crystal, space group, functional, remark, result
C10H8BrSb3O2, P21/m, B1WC, -, computed E_gap 1.0 eV
tetragonal InTi2Ge, P4/mmm, DFT-PBEsol, -, N(E) within ~0.2 eV of E_F 0.519 states/eV per atom; average Fermi velocity 3.857 10⁵ m/s
Ba2Sr2SiGe, P-4m2, PET-MAD-S 1.6 (machine-learned potential), without LO-TO splitting, highest optical phonon frequency at Γ 200 cm^-1
monoclinic BiGaO2, C2/m, DFT-r2SCAN, -, atomic volume 15 A^3/atom